Simulation summary

Q: What does PBEsol give for the vacancy-ordered double perovskite Cl₆PdRb₂(111) surface (5.7-Å-thick slab)?
A: The mean nearest-neighbour distance is 2.546 Å, the height difference between the highest and lowest nuclei in the film is 2.688 Å and the min. internuclear distance is 2.321 Å.

Q: What does PBE+D3(BJ) give for a 2D slab of CuSe in P4/nmm (4-layer stack)?
A: The mean nearest-neighbour distance is 2.426 Å, the distance between the outermost atomic planes is 18.98 Å and the avg. interlayer spacing is 5.275 Å.

Task: estimate the PBE+D3(BJ) result for a 2D slab of Hf₃SSe₇Ta in Cm (1-layer-thick film).
Answer: mean nearest-neighbour distance 2.587 Å, distance between the outermost atomic planes 3.254 Å, lattice constant a 6.303 Å and lattice parameter b 7.261 Å

Q: What does r²SCAN+D3(BJ) give for a 2D slab of Ga₂SSe in P6₃mc (4-layer stack)?
A: The mean nearest-neighbour distance is 2.393 Å, the distance between the outermost atomic planes is 28.46 Å and the avg. interlayer spacing is 7.930 Å.